Calculated properties

compound & system & method & remark & result \\
\hline
gas-phase reaction MoF6 + Si(NH2)(OSiH3)3 → Mo(NH2)F5 + SiF(OSiH3)3 & second reactant: a molecular model of an amino group on oxide; surface modeled: silicon oxynitride & transition-state theory with Eckart tunneling on PBE0-D3(BJ)//ωB97X-D3(BJ) & not checked against measurements & log10 of the rate constant in cm³ molecule⁻¹ s⁻¹ (100 °C, high-pressure limit) -20.4; log10 of the rate constant in cm³ molecule⁻¹ s⁻¹ (200 °C, high-pressure limit) -19.7; log10 of the rate constant in cm³ molecule⁻¹ s⁻¹ (300 °C, high-pressure limit) -19.3; log10 of the rate constant in cm³ molecule⁻¹ s⁻¹ (400 °C, high-pressure limit) -18.9 \\
clean Cu(111) & imidazole adsorbed, A = 0.88 nm² per cell & RPBE//r2SCAN+rVV10 & not checked against measurements & molecular adsorption energy (negative if bound) -0.07 eV \\
clean W(110) & reaction C6H13S* + H2O → HexSH + OH* at a full inhibitor layer of hexanethiol (bound by HexSH → C6H13S* + ½ H2; 6.1 per nm²), A = 1.48 nm² per cell & optB88-vdW//r2SCAN+rVV10 & r2SCAN+rVV10 missed its lab check on layers' densities and losses; the reference surface relaxed to a lower form & reaction energy (from the separated reactants to the adsorbed products) 0.41 eV; reaction energy (from the separated reactants to the separated products) 2.35 eV; desorption energy of the gaseous product 1.94 eV \\
tetragonal SnO2 (P42/mnm) with 6.25% of the Sn atoms replaced by P (1.7×10²¹ cm⁻³) & periodic neutral impurities, r2SCAN lattice of the undoped host, spin-orbit coupling neglected & LAK on r2SCAN geometries & the same calculation in HSE06 missed its lab check & rise of the absorption edge (undoped host with as many electrons in rigid bands) 1.776 eV; optical effective mass (undoped host with as many electrons in rigid bands) 0.454 m_e; unscreened plasma energy (undoped host with as many electrons in rigid bands) 2.29 eV \\
amorphous InGaZnO4 with 6.9 OH per nm² & Mg atom (bonded to 5 O of the surface) of the adsorbed product of the step O-H* + O-Mg(C5H5)* → (O)2Mg* + CpH (earlier: MgCp2 binds at O-H and loses Cp as CpH), coverage 0.86 per nm² & PBEsol ΔSCF on r2SCAN+rVV10 geometries & its lab check passed, but had no case like this; one small patch, and a learned potential made the glass; the surface is metastable, as it has a lower form; its calibration, in a metal, may not carry over; the product may have lower forms & core-level Mg 2p3/2 binding energy (from the vacuum level of the adsorbate-free surface, calibrated to one measured line) 54.94 eV \\
gas-phase reaction AsH2I → AsH + HI & - & PBE0-D3(BJ) & not checked against measurements & reaction enthalpy at 298 K 203.9 kJ/mol; reaction entropy at 298 K and 1 bar 126 J/(mol K) \\
the gas-phase dissociation Te(iPr)⁻ → Te⁻ + iPr & - & ωB97M-V//ωB97X-D3(BJ) & not checked against measurements & dissociation energy at 0 K 1.88 eV \\
clean Si(001)-(2×1) surface & reaction C2H2(g) → C2H2* (addition to dangling bonds; one C atom bonds to each site) at neighbouring atoms of two dimers in one row (bare Ge and bare Ge), A = 2.36 nm² per surface cell & transition-state theory on RPBE//r2SCAN+rVV10 & r2SCAN+rVV10 missed its lab check on barriers; a state with two lone dangling bonds may have a lower, spin-polarized form & log10 of the rate of crossing the barrier in s⁻¹ (from the gas at 1 Torr, per free site, 400 °C) 1.1; log10 of the rate of crossing the barrier in s⁻¹ (from the gas at 1 Torr, per free site, 600 °C) 1.5; log10 of the rate of crossing the barrier in s⁻¹ (from the gas at 1 Torr, per free site, 800 °C) 1.7; log10 of the rate of crossing the barrier in s⁻¹ (from the gas at 1 Torr, per free site, 1000 °C) 1.9 \\